Pd-Au compound Pd8Au (I4/mmm); r2SCAN; electronic density of states at the Fermi level N(E_F) 1.53 per eV per atom
Ti-Ta-Mo-Ru compound TiTaMoRu (P4mm); r2SCAN; electric field gradient V_zz at Ti 0.04 ×10²¹ V/m²; electric field gradient V_zz at Ta 0.64 ×10²¹ V/m²; tantalum electric field gradient (EFG) asymmetry parameter 0.00; Ta quadrupolar coupling magnitude 49.1 MHz; Ta NQR frequency ν_NQR (highest line) 10.5 MHz; electric field gradient V_zz at Mo 5.75 ×10²¹ V/m²
SrYAuTe2Se (Cmcm); r2SCAN+rVV10; E_form -1.48 eV/atom
sodium rhenium oxide Na5ReO6 (C2/m); r2SCAN; stiffness matrix element C11 130 GPa; stiffness matrix element C12 36.4 GPa; stiffness matrix element C13 30.0 GPa; stiffness matrix element C22 140 GPa; stiffness matrix element C23 20.3 GPa; stiffness matrix element C33 143 GPa
Co-Ni-Cu compound CoNi14Cu (Amm2); HSE06; calculated E_g 0.00 eV
calcium gallium technetium oxide Ca2GaTcO6 (P21/c); r2SCAN; average atomic basin volume of calcium from Bader analysis 11.2 Å³; average atomic basin volume of gallium from Bader analysis 6.8 Å³; average atomic basin volume of technetium from Bader analysis 9.5 Å³; average atomic basin volume of oxygen from Bader analysis 12.2 Å³
barium zinc selenide BaZnSe2 (P42/m); r2SCAN+rVV10; electron effective mass in the ab plane 0.34 m_0; electron effective mass along the c axis 0.35 m_0
Mn24Fe5 (Fmm2); r2SCAN; average atomic basin volume of manganese from Bader analysis 13.6 Å³; average atomic basin volume of iron from Bader analysis 14.0 Å³
silver palladium fluoride AgPdF6 (P-1); r2SCAN; n(Ag 4d) per atom summed over filled states 9.3; normalized first moment of the occupied Ag 4d projected density of states about the VBM -2.34 eV; n(Pd 4d) per atom summed over filled states 7.5; normalized first moment of the occupied Pd 4d projected density of states about the VBM -3.71 eV; n(F 2p) per atom summed over filled states 5.5; normalized first moment of the occupied F 2p projected density of states about the VBM -3.23 eV
Hf-Zr compound Hf3Zr4 (P63/m); r2SCAN; Hf–Hf nearest-neighbor distance 3.14 Å; Hf–Zr nearest-neighbor distance 3.16 Å; Zr–Zr nearest-neighbor distance 3.17 Å
Fr2TaSCl5 (I4mm); r2SCAN+rVV10; average atomic basin volume of francium from Bader analysis 39.5 Å³; average atomic basin volume of tantalum from Bader analysis 11.4 Å³; average atomic basin volume of sulfur from Bader analysis 32.7 Å³; average atomic basin volume of chlorine from Bader analysis 31.0 Å³
vanadium tungsten silicide V2WSi2 (P4/mbm); r2SCAN; wavelength at the reflectance minimum 480 nm; reflectivity at the dip 44 %
niobium antimonide NbSb (Cmcm); r2SCAN; average Bader charge of Nb 0.76 e; average Bader charge of Sb -0.76 e
Zr2ON2 (P1); r2SCAN; stiffness matrix element C11 356 GPa; stiffness matrix element C12 142 GPa; stiffness matrix element C13 146 GPa; stiffness matrix element C22 343 GPa; stiffness matrix element C23 142 GPa; stiffness matrix element C33 345 GPa
hafnium nickel germanide Hf6NiGe2 (P-62m); r2SCAN; spectral extent of optical hyperbolicity 0.00 eV; average interband contribution to Im(ε) in the 800–2500 nm range 32
WMo3Te4Se4 (P3m1); r2SCAN+rVV10; electron DOS mass m_de 1.3 m_0; effective density of states in the conduction band at room temperature 3.6e+19 cm^-3; splitting between the lowest and second-lowest conduction bands 0.24 eV; effective hole mass 1.4 m_0; hole DOS mass m_dh 2.2 m_0; N_V (300 K) 7.9e+19 cm^-3